First-principles data

| Formula | Space group | Method | Result |
|---|---|---|---|
| intermetallic MgAg₂Cu | I4/mmm | PET-OMAD-S (machine-learned potential) | C44 56.15 GPa; Poisson's ratio (Hill) 0.328; aggregate compressional wave velocity VP 4.184 km s⁻¹; aggregate shear-wave velocity VS 2.118 km s⁻¹; Debye temperature from elastic constants 283.0 K |
| intermetallic CaLaAuGa | F4̄3m | DFT-PBEsol | C44 32.65 GPa; Poisson's ratio (Hill) 0.325; aggregate compressional wave velocity VP 3.505 km s⁻¹; aggregate shear-wave velocity VS 1.786 km s⁻¹; Debye temperature from elastic constants 204.9 K |
| intermetallic LaCo₄Al₃ | R3̄m | PET-OMat-S (machine-learned potential) | C44 16.00 GPa; Poisson's ratio (Hill) 0.355 |
| Hf2MnPd | Fm-3m | HISS | C44 81.76 GPa; Poisson's ratio (Hill) 0.279; aggregate compressional wave velocity VP 4.585 km s⁻¹; aggregate shear-wave velocity VS 2.537 km s⁻¹; Debye temperature from elastic constants 326.6 K |